Simulation summary

Task: estimate the r2SCAN meta-GGA result for a Pt-for-Cu substitution (Pt(Cu)) in Pd₅CuIn₂ in Pbam (1 in 4).
Answer: substitution energy 0.09 eV